Computed values

[GGA-PBEsol] Ta in Im-3m, no. 229, +1% (001) biaxial strain: (ρλ)_ab = 4.243 10⁻¹⁶ Ω m², product of resistivity and electron mean free path along the c direction = 4.015 10⁻¹⁶ Ω m², strain-induced change in total energy = 2.354 meV per atom, avg. in-plane stress (+ = tension) = 2.288 GPa
[GGA-PBEsol] Ag, -3% (001) biaxial strain: (ρλ)_ab = 8.319 10⁻¹⁶ Ω m², product of resistivity and electron mean free path along the c direction = 8.185 10⁻¹⁶ Ω m², avg. in-plane stress (+ = tension) = -3.675 GPa
[r²SCAN] Y2C (yttrium carbide) in R-3m, no. 166: (ρλ)_ab = 16.46 10⁻¹⁶ Ω m², product of resistivity and electron mean free path along the c direction = 49.32 10⁻¹⁶ Ω m²
[GGA-PBEsol] gamma AlTi: (ρλ)_ab = 8.003 10⁻¹⁶ Ω m², product of resistivity and electron mean free path along the c direction = 10.27 10⁻¹⁶ Ω m²
[GGA-PBEsol] AlB2-type YB2 in P6/mmm: (ρλ)_ab = 10.19 10⁻¹⁶ Ω m², product of resistivity and electron mean free path along the c direction = 14.18 10⁻¹⁶ Ω m²
[r²SCAN] AlCu intermetallic in R-3m, no. 166: (ρλ)_ab = 7.104 10⁻¹⁶ Ω m², product of resistivity and electron mean free path along the c direction = 10.60 10⁻¹⁶ Ω m²
[r²SCAN] L12 Pt3Y, (001) plane strained biaxially by +2%, remaining dimensions unchanged: (ρλ)_ab = 11.44 10⁻¹⁶ Ω m², product of resistivity and electron mean free path along the c direction = 11.24 10⁻¹⁶ Ω m², strain-induced change in total energy = 16.32 meV per atom, avg. in-plane stress (+ = tension) = 7.278 GPa
[r²SCAN] WMoGe2Si2 in P4mm: (ρλ)_ab = 63.45 10⁻¹⁶ Ω m², product of resistivity and electron mean free path along the c direction = 53.19 10⁻¹⁶ Ω m², polycrystalline Poisson's ratio ν (Hill average) = 0.162, longitudinal wave speed cL in a polycrystal = 6.847 km/s, shear sound speed (polycrystalline) = 4.350 km/s, θD from elastic constants = 588.0 K
[r²SCAN] V in Im-3m, -0.5% biaxial strain in the (001) plane: (ρλ)_ab = 3.486 10⁻¹⁶ Ω m², product of resistivity and electron mean free path along the c direction = 3.547 10⁻¹⁶ Ω m², strain-induced change in total energy = 0.504 meV per atom, avg. in-plane stress (+ = tension) = -1.203 GPa
[GGA-PBEsol] TaWSi (tantalum tungsten silicide) in P3m1, no. 156: (ρλ)_ab = 11.95 10⁻¹⁶ Ω m², product of resistivity and electron mean free path along the c direction = 9.014 10⁻¹⁶ Ω m²
[r²SCAN] TiMoC (titanium molybdenum carbide) in I-4m2, no. 119: (ρλ)_ab = 17.29 10⁻¹⁶ Ω m², product of resistivity and electron mean free path along the c direction = 15.50 10⁻¹⁶ Ω m², polycrystalline Poisson's ratio ν (Hill average) = 0.288, longitudinal wave speed cL in a polycrystal = 7.131 km/s, shear sound speed (polycrystalline) = 3.889 km/s, θD from elastic constants = 550.5 K
[GGA-PBEsol] AsBMo2 in P-6m2, no. 187, same cell size and shape as Mo2AsP: (ρλ)_ab = 14.48 10⁻¹⁶ Ω m², product of resistivity and electron mean free path along the c direction = 15.96 10⁻¹⁶ Ω m²
[GGA-PBEsol] TiAl2 in P-3m1: (ρλ)_ab = 6.943 10⁻¹⁶ Ω m², product of resistivity and electron mean free path along the c direction = 9.982 10⁻¹⁶ Ω m²
[r²SCAN] Cu, -0.8% (001) biaxial strain: (ρλ)_ab = 6.554 10⁻¹⁶ Ω m², product of resistivity and electron mean free path along the c direction = 6.505 10⁻¹⁶ Ω m², strain-induced change in total energy = 0.639 meV per atom, avg. in-plane stress (+ = tension) = -1.046 GPa
[LDA] white tin (Sn), P = 2 GPa: (ρλ)_ab = 7.708 10⁻¹⁶ Ω m², product of resistivity and electron mean free path along the c direction = 8.994 10⁻¹⁶ Ω m²
[r²SCAN] MoZr2C2N in P3m1: (ρλ)_ab = 14.42 10⁻¹⁶ Ω m², product of resistivity and electron mean free path along the c direction = 33.42 10⁻¹⁶ Ω m², polycrystalline Poisson's ratio ν (Hill average) = 0.238, longitudinal wave speed cL in a polycrystal = 8.066 km/s, shear sound speed (polycrystalline) = 4.729 km/s, θD from elastic constants = 684.1 K
[r²SCAN] rock-salt NZr, -2.25% (001) biaxial strain: (ρλ)_ab = 6.360 10⁻¹⁶ Ω m², product of resistivity and electron mean free path along the c direction = 6.775 10⁻¹⁶ Ω m², strain-induced change in total energy = 26.25 meV per atom, avg. in-plane stress (+ = tension) = -16.26 GPa
[r²SCAN] rock-salt NbC in Fm-3m, +1.6% biaxial strain in the (001) plane: (ρλ)_ab = 7.292 10⁻¹⁶ Ω m², product of resistivity and electron mean free path along the c direction = 7.179 10⁻¹⁶ Ω m², strain-induced change in total energy = 11.84 meV per atom, avg. in-plane stress (+ = tension) = 10.32 GPa
[GGA-PBEsol] HfNbC2 (hafnium niobium carbide) in P-3m1, no. 164, same cell size and shape as TaNbC2: (ρλ)_ab = 11.04 10⁻¹⁶ Ω m², product of resistivity and electron mean free path along the c direction = 15.86 10⁻¹⁶ Ω m²
[GGA-PBEsol] EuGe2-type CaSi2: (ρλ)_ab = 26.11 10⁻¹⁶ Ω m², product of resistivity and electron mean free path along the c direction = 46.85 10⁻¹⁶ Ω m²
[GGA-PBEsol] L12 ScPt3 in Pm-3m, +4.5% uniaxial strain along [001]: (ρλ)_ab = 10.13 10⁻¹⁶ Ω m², product of resistivity and electron mean free path along the c direction = 10.79 10⁻¹⁶ Ω m², strain-induced change in total energy = 20.45 meV per atom, uniaxial normal stress (compression negative) = 9.518 GPa
[GGA-PBE] Ca2N (calcium nitride) in R-3m, no. 166, P = 1 GPa: (ρλ)_ab = 21.73 10⁻¹⁶ Ω m², product of resistivity and electron mean free path along the c direction = 226.0 10⁻¹⁶ Ω m²
[r²SCAN] LaCu2 intermetallic in P6/mmm, no. 191, P = 5 GPa: (ρλ)_ab = 9.475 10⁻¹⁶ Ω m², product of resistivity and electron mean free path along the c direction = 15.00 10⁻¹⁶ Ω m²
[GGA-PBEsol] RuNiSi4 (ruthenium nickel silicide) in P4/mmm, no. 123: (ρλ)_ab = 11.24 10⁻¹⁶ Ω m², product of resistivity and electron mean free path along the c direction = 19.50 10⁻¹⁶ Ω m², polycrystalline Poisson's ratio ν (Hill average) = 0.368, longitudinal wave speed cL in a polycrystal = 6.584 km/s, shear sound speed (polycrystalline) = 3.010 km/s, θD from elastic constants = 420.4 K